Simulation summary

According to hybrid DFT (HSE06), NbCrN2 [P4/mmm] has a calculated energy band gap of 0.00 eV.
At the DFT (PBE) level, TaGeSi [I4mm] (using the WGeSi cell parameters) shows a N(E) within ~0.2 eV of E_F of 0.270 states/eV per atom and a mean carrier speed at the Fermi energy of 7.860 10⁵ m/s.
According to DFT (PBE), CdLi2SiS4 [I-4] has a lowest optical phonon frequency at Γ (imaginary shown as negative) of 87.52 1/cm and a mean clamped-ion dielectric constant of 4.625.
According to PBE+D3(BJ), KPb2PCl2 [P-6m2] (at 6 GPa) has a lowest optical phonon frequency at Γ (imaginary shown as negative) of 56.72 1/cm.
According to DFT (PBE), Pb2SSe [P4/mmm] (-1.2% isotropic strain within the (001) plane) has a unit cell dimension a of 4.275 Å, a cell length c of 6.133 Å, a ρ of 7.785 g/cm3, a mean NN distance of 3.023 Å, a minimum first-shell distance around Pb of 3.023 Å and a d_max from Pb to its first coordination shell of 3.066 Å.
At the PBE+D2 level, simple cubic Sn shows a N(E) within ~0.4 eV of E_F of 0.548 states/eV per atom.
At the PBE0 level, Ga2SbAs [Pmn21] shows a calculated energy band gap of 1.39 eV. Measurements on GaAs0.5Sb0.5 (alloy, F-43m) find a band gap of 0.81 eV.
At the DFT (PBE) level, TaTiSi4 [F222] (at 2.5 GPa) shows a unit cell dimension a of 4.794 Å, a unit-cell edge length b of 8.286 Å, a cell length c of 8.581 Å, a ρ of 6.648 g/cm3, a mean NN distance of 2.536 Å and an average distance from the Ta site to its 10 nearest neighbors of 2.691 Å.